Calculated properties

Crystal & Space group & Theory & Result & observed \\
\hline
PdBe3Al2 & P63/mmc & PBEsol & calculated density 4.50 g/cm^3; energy relative to competing phases 47 meV atom⁻¹; density of states at the Fermi level 0.17 per eV per atom & - \\
AlSrGeBO$_{6}$ & No. 14 & r2SCAN & calculated density 4.74 g/cm^3; energy relative to competing phases 100 meV atom⁻¹; cohesion energy 5.92 eV/atom & - \\
Ac$_{4}$GeS$_{3}$ & No. 139 & r2SCAN & calculated density 7.40 g/cm^3; energy relative to competing phases -5 meV atom⁻¹; cohesion energy 5.37 eV/atom; density of states at the Fermi level 0.36 per eV per atom & - \\
CoZn$_{5}$Cu$_{4}$S$_{10}$ & No. 160 & r2SCAN & calculated density 4.32 g/cm^3; energy relative to competing phases 39 meV atom⁻¹; cohesion energy 3.49 eV/atom; density of states at the Fermi level 0.41 per eV per atom & - \\
AlCsO$_{2}$ & No. 15 & r2SCAN & calculated density 3.89 g/cm^3; energy relative to competing phases 144 meV atom⁻¹; cohesion energy 5.12 eV/atom & - \\
HfTe$_{3}$ & No. 11 & r2SCAN+rVV10 & calculated density 8.00 g/cm^3; energy relative to competing phases 13 meV atom⁻¹; cohesion energy 4.28 eV/atom; density of states at the Fermi level 0.30 per eV per atom & - \\
VAlO$_{4}$ & No. 13 & r2SCAN & calculated density 4.32 g/cm^3; energy relative to competing phases 63 meV atom⁻¹; cohesion energy 6.07 eV/atom & - \\
RhZrAs & No. 216 & r2SCAN & calculated density 7.98 g/cm^3; energy relative to competing phases 9 meV atom⁻¹; cohesion energy 5.82 eV/atom & - \\
Cu$_{5}$Te$_{4}$ & No. 25 & r2SCAN & calculated density 7.14 g/cm^3; energy relative to competing phases 5 meV atom⁻¹; cohesion energy 3.25 eV/atom; density of states at the Fermi level 0.41 per eV per atom & - \\
ZnBe2Te3 & Imm2 & r2SCAN+rVV10 & calculated density 5.34 g/cm^3; energy relative to competing phases 9 meV atom⁻¹; cohesion energy 3.30 eV/atom & - \\
GaMnY & No. 74 & r2SCAN & calculated density 6.04 g/cm^3; energy relative to competing phases 65 meV atom⁻¹; cohesion energy 3.85 eV/atom; density of states at the Fermi level 0.65 per eV per atom & - \\
CdTe & No. 223 & r2SCAN+rVV10 & calculated density 4.60 g/cm^3; energy relative to competing phases 153 meV atom⁻¹; cohesion energy 2.28 eV/atom & CdTe (F-43m): density = 5.854 g/cm³ (given as specific gravity); CdTe (β, F-43m): cohesive energy = 2.08 eV per atom (298 K) \\